First-principles data

RhAl (space group Pm-3m, cubic), random substitution of rhodium by chlorine, 24% of Rh sites, equivalent to 11.8 per 100 total lattice sites by DFT-PBEsol (remark: the lattice partly rebuilt itself on relaxing; a cell changed shape, which a film might not allow; not fully relaxed) -> r.m.s. atomic displacement √⟨u²⟩ relative to the lattice sites 0.60 Å, maximum principal strain of any cell against the equal-volume ideal crystal, uncertainty up to 2 percentage points 7.4 %
nonpolar orthorhombic Pbcn polymorph of Hf0.5Zr0.5O2, epitaxially strained to the (011) plane of the polar phase at +3% biaxial strain, in its own lowest-energy orientation, single Hf16Zr16O64 SQS by DFT (LDA) (remark: not checked against measurements) -> ΔE vs. polar Pca21 film 122.1 meV per formula unit
F interstitial in amorphous In-Ga-Zn-O (In:Ga:Zn = 2:1:1), net charge -1, twofold-coordinated fluoride, F–In distances 2.22 and 2.23 Å by DFT-r2SCAN (remark: a learned potential made the glass) -> highest harmonic wavenumber of the defect with the host atoms frozen 344 1/cm, AIM charge q(F) of that atom -0.81 e
diamond-cubic Ge (space group Fd-3m), S on Ge's site next to interstitial O, at the measured lattice, charge +1, Cs symmetry, atom: the defect's S, with 4 Ge and 1 O as neighbours by DFT-r2SCAN (remark: the cell may be too small) -> Einstein frequency along the stiffest axis (all other atoms fixed) 294 1/cm, Einstein wavenumber along the intermediate principal axis (all other atoms fixed) 190 1/cm, lowest vibrational wavenumber from the single-atom partial Hessian (all other atoms frozen) 165 1/cm
slab model of the tetragonal Hf0.5Zr0.5O2 (112) surface (P42/nmc, free-standing, 8 cation layers), cations ordered in alternating Hf and Zr planes, 1 HCl added to each face of the 37 Å² surface cell, Miller indices for a 3.6 × 3.6 × 5.2 Å cell by r2SCAN+rVV10 (remark: not checked against measurements; it may have no barrier to the lower form; sensitive to the arrangement of H; only metastable) -> percentage change from bulk in the separation of cation layers 1 and 2 (labelled from the surface whose vacuum level is higher) -7.8 %, percentage change from bulk in the separation of cation layers 2 and 3 (labelled from the surface whose vacuum level is higher) 4.4 %, percentage change from bulk in the separation of cation layers 3 and 4 (labelled from the surface whose vacuum level is higher) 0.1 %, percentage change from bulk in the separation of cation layers 4 and 5 (labelled from the surface whose vacuum level is higher) -0.3 %, percentage change from bulk in the separation of cation layers 5 and 6 (labelled from the surface whose vacuum level is higher) 0.4 %, percentage change from bulk in the separation of cation layers 6 and 7 (labelled from the surface whose vacuum level is higher) 2.3 %
sapphire (aluminum oxide), Be incorporated on the Al sublattice (BeAl), q = -1, point group C3 by HSE06 at r2SCAN's lattice -> average distance between the defect Be atom and 3 neighboring O atoms 1.623 Å
α-quartz silica, C incorporated on the O sublattice adjacent to a K interstitial defect (C_O–K_i), charge 0, spin 1/2, about C1 symmetry, nucleus: O with 2 Si at 1.61 to 1.62 Å, 2.79 Å from the atom with the most spin by DD-PBE0 on HSE06 geometries -> ¹⁷O isotropic hyperfine coupling constant -10.4 MHz, anisotropic ¹⁷O hyperfine coupling constant b (A∥ = a + 2b) -3.52 MHz, electric quadrupole interaction constant eQV_zz/h of O-17 -5.42 MHz, net spin within the atom's Voronoi cell 0.021 electrons
Si-O bond-breaking step in wet etching of Hf silicate by aqueous OH⁻ (cluster model SiF3-OHf(OH)3), explicit solvation by 3 further H2O, 1 mol dm⁻³ etchant, associative mechanism as an alternative to the lowest route found by LC-ωPBE-D3(BJ)/SMD//B3LYP-D4 (remark: this method missed its lab check; the metal has fewer neighbors than in many solids, so may react far more easily than its film; the metal may hold too few waters; forms with a further bridge, which can be much lower, were left out) -> Gibbs energy of activation at 25 °C taken as the largest increase from the reactants or any preceding minimum 64.6 kJ mol⁻¹
bare Pt(111) substrate, ordered monolayer of the alkyne C8H6 (R-C≡CH → RCC* + ½ H2, R = phenyl), coverage 3.75 molecules nm⁻², 1 per surface cell by r2SCAN+rVV10 on rev-vdW-DF2 geometries (remark: not checked against measurements) -> per-molecule reaction energy ΔEr (from the uncoated surface and gaseous reactant, ΔEr < 0 favorable) -2.01 eV, bare-substrate work function 5.85 eV
NO adsorbed on Ir(111) precovered with 7.8 Cl per nm², 1.03 nm² cell by rev-vdW-DF2 (remark: the layer rearranges into a higher form than its reference, and a lower one may exist; the search may have missed a lower arrangement of the layer) -> nearest-neighbour N_ads–Ir_surf distance 1.76 Å, d(N–O) in the adsorbate 1.15 Å
tetragonal MgSe2Zn (space group P-4m2), Zr incorporated on the Mg sublattice (ZrMg), atomically ordered alloy by r2SCAN+rVV10 with HSE06 band edges -> zero-phonon line energy E_ZPL for capture of a hole by the defect with charge +1 1.60 eV, lattice reorganization energy λ (h⁺ capture, initial q = +1) 0.36 eV, average phonon energy for hole capture in charge state +1 26 meV, Huang–Rhys factor (lower bound) for hole capture in the +1 charge state 14.0, classical barrier for nonradiative hole capture in charge state +1 1.06 eV, emission FWHM at room temperature for hole capture in charge state +1 0.33 eV
wurtzite GaN (space group P63mc), interstitial Rh, charge +1, spin 1, about C3v symmetry, nucleus: Rh with 6 N at 2.22 to 2.43 Å and 6 Ga at 2.29 to 2.61 Å, part of the defect and with the most spin by r2SCAN on HSE06 geometries (remark: transition-metal guests' couplings missed their lab check; the orbital term is left out, and may be large) -> ¹⁰³Rh isotropic hyperfine coupling constant A_iso 65.5 MHz, anisotropic ¹⁰³Rh hyperfine constant b (A∥ = a + 2b) 2.12 MHz